DFT results

HSE06 predicts that antimony incorporated on the tellurium sublattice (site 5 of 6) in MgCd$_2$Te$_3$ (P3m1) (site fraction 1/18) (remark: doubtful: it includes the strain energy of another functional's geometry) has an energy of substitution of 2.64 eV.

SCAN+rVV10 gives silicon incorporated on the germanium sublattice in Mg$_2$Ge$_2$PAs$_3$ (C2) (site fraction 1/8) (remark: doubtful: it includes the strain energy of another functional's geometry) an energy of substitution of -0.32 eV.

optB88-vdW gives bismuth incorporated on the germanium sublattice (next to 1 Ge and 4 Rh) in Y$_2$IrRh$_3$Ge$_4$ (C222) (site fraction 1/12) (remark: doubtful: it includes the strain energy of another functional's geometry) an energy of substitution of 2.04 eV.

r2SCAN predicts that hafnium incorporated on the zirconium sublattice in Zr$_2$Zn$_3$Al$_3$ (Pmmm) (site fraction 1/8) has an energy of substitution of 0.36 eV.

PET-OMat-S (machine-learned potential) gives yttrium incorporated on the iridium sublattice in IrGe$_4$ (P3$_1$21) (site fraction 1/6) an energy of substitution of 1.45 eV.

MACE-MPA-0 (machine-learned potential) gives vanadium incorporated on the tantalum sublattice in Na$_3$TaS$_4$ (I$\bar{4}$2m) (site fraction 1/5) an energy of substitution of 0.89 eV.

PET-OMAD-S+D3(BJ) (machine-learned potential) predicts that aluminum incorporated on the cadmium sublattice (site 3 of 3) in ordered Cd$_{0.5}$Hg$_{0.5}$Te (P3m1) (site fraction 1/9) has an energy of substitution of 0.04 eV.

HSE06 gives N substituting for C in V4C2PS (P-6m2) (1 in 8) an energy of substitution of -0.53 eV.

PBEsol predicts that antimony incorporated on the zinc sublattice (4-fold site) in Zn$_2$HfO$_4$ (Imma) (site fraction 1/8) has an energy of substitution of 3.09 eV.

PET-OMat-S (machine-learned potential) predicts that hafnium incorporated on the lutetium sublattice in Lu$_4$NiGa$_{12}$ (Im$\bar{3}$m) (site fraction 1/8) has an energy of substitution of 0.70 eV.

r2SCAN+D3(BJ) predicts that tungsten incorporated on the scandium sublattice in ScHCl (R$\bar{3}$m) (site fraction 1/8) has an energy of substitution of 5.80 eV.

HSE06 predicts that Pb substituting for Ga in LaYPd5Ga2 (P4/mmm) (1 in 8) has an energy of substitution of 1.15 eV.

AM05 predicts that palladium incorporated on the ruthenium sublattice in La$_2$RuNi$_3$Si$_4$ (P$\bar{4}$m2) (site fraction 1/4) (remark: doubtful: it includes the strain energy of another functional's geometry) has an energy of substitution of -0.11 eV.

r2SCAN+rVV10 predicts that ruthenium incorporated on the iron sublattice in ScFe$_4$P$_2$ (P4$_2$/mnm) (site fraction 1/16) (remark: doubtful: it includes the strain energy of another functional's geometry) has an energy of substitution of -0.08 eV.

r2SCAN gives nickel incorporated on the platinum sublattice (12-fold site) in CoPt$_2$ (P$\bar{6}$2m) (site fraction 1/18) an energy of substitution of 0.00 eV.

PBEsol gives Cu substituting for Mg in BaCa2Mg (P4/mmm) (1 in 8) an energy of substitution of 0.44 eV.